DFT results

slab model of the orthorhombic Pca21 ZrO2 (100) surface (free-standing, 4 cation layers), polar axis ∥ c, double-sided H2O adsorption at 2 per 26 Å² per face | LDA on r2SCAN+rVV10 geometries (remark: the same calculation in r2SCAN+rVV10 missed its lab check; the bare film is only metastable) | energy change from the bare film (per H2O taken up, negative if favorable) -2.015 eV
freestanding polar orthorhombic (Pmn2_1) HfO2 (011) slab with 5 cation layers, Miller indices referred to a 3.4 × 5.1 × 3.8 Å cell, NH substituted for O, 2 per 43 Å² surface cell on each side | r2SCAN on r2SCAN+rVV10 geometries (remark: not checked against measurements; includes the effect of the field from its faces' net charge; it may have no barrier to the lower form; rough, as the bare film leaves this phase; only metastable) | energy change from the bare film (per O replaced by NH, taking up NH3 and giving off H2O, negative if favorable) 2.066 eV
T-phase (P42/nmc) Hf0.5Zr0.5O2 (100) film with 8 layers of metal ions and vacuum on both sides, Miller indices referred to a 3.6 × 3.6 × 5.2 Å cell, alternating Hf and Zr planes, 2 H2O adsorbed per 37 Å² cell on each surface | r2SCAN+rVV10 (remark: this method missed its lab check; the bare film is only metastable) | energy change from the bare film (per H2O taken up, negative if favorable) -1.889 eV